Computed values

- pristine Cu(111), ordered monolayer of the phosphonic acid C10H6F17O3P (R-PO(OH)2 → RPO3H* + ½ H2, R = 1H,1H,2H,2H-perfluorodecyl), 2-molecule cell, 3.64 molecules/nm²: optB88-vdW on rev-vdW-DF2 geometries (remark: this kind of calculation missed its lab check; such changes were mostly too negative; noisy by about 0.05 eV) change in work function on coating 0.55 eV
- pristine Mo(110), ordered monolayer of the phosphonic acid C10H6F17O3P (R-PO(OH)2 → RPO3* + H2, R = 1H,1H,2H,2H-perfluorodecyl), 1-molecule cell, 2.86 molecules/nm²: optB88-vdW on rev-vdW-DF2 geometries (remark: this kind of calculation missed its lab check; such changes were mostly too negative; noisy by about 0.05 eV) change in work function on coating -0.81 eV
- adsorbate-free anatase TiO2(101), ordered monolayer of the thiol C11H22S (R-SH → RS* + H*, R = undec-10-enyl, H* on a surface anion), 1-molecule cell, 2.58 molecules/nm²: rev-vdW-DF2 (remark: this kind of calculation missed its lab check; such changes were mostly too negative; protons moved, so the layer isn't quite the equation's product) change in work function on coating (the step in the vacuum level, with no band bending) -1.15 eV
- bare (0001) surface of α-Al2O3, ordered monolayer of the sulfonic acid C6H6O3S (R-SO3H → RSO3* + H*, R = phenyl, H* on a surface anion), 2-molecule cell, 5.11 molecules/nm²: BEEF-vdW on rev-vdW-DF2 geometries (remark: this kind of calculation missed its lab check; such changes were mostly too negative; includes a rearrangement of the surface) change in work function on coating (the step in the vacuum level, with no band bending) -2.84 eV